First-principles data

At the PBEsol on HSE06 geometries level, a Be-vacancy complex (V_C–Be_C) in cubic diamond (carbon) (charge +1, spin 1/2, about Cs symmetry, nucleus: C with 3 C at 1.50 to 1.51 Å and 1 Be at 2.03 Å, with the most spin) (remark: may not be the lowest state of this charge) shows an isotropic ¹³C hyperfine coupling a of 45.3 MHz, an axial ¹³C hyperfine coupling b (A∥ = a + 2b) of 21.0 MHz and a net spin on the atom (in its Voronoi cell) of 0.188 electrons.

At the HSE06 level, Ir incorporated on the Si sublattice in 4H-silicon carbide (4H polytype, charge -1, spin 1, on the hexagonal site of Si, about Cs symmetry, nucleus: C with 4 Si at 1.88 to 1.90 Å, 4.75 Å from the atom with the most spin) (remark: the ground state is unsure) shows an isotropic ¹³C hyperfine coupling a of 10.3 MHz, an axial ¹³C hyperfine coupling b (A∥ = a + 2b) of 0.99 MHz, a net spin on the atom (in its Voronoi cell) of 0.021 electrons, a net s spin on the atom (in its PAW sphere) of 0.003 electrons and a net p spin on the atom (in its PAW sphere) of 0.010 electrons.